{"compound": "InGaZnO4", "space_group": "P2/m", "system": "interstitial O, Ga and Zn ordered in rows, charge 0, on the O site with 1 Ga at 1.94 Å and 3 In at 2.21 to 2.23 Å, atom: O with 1 O at 1.45 Å, 1 Ga at 1.90 Å and 1 In at 2.17 Å, part of the defect", "method": "HSE06 ΔSCF on r²SCAN geometries", "remark": "such values missed their lab check", "O 1s BE shift referenced to the mean over O sites in the pristine host [eV]": 1.84}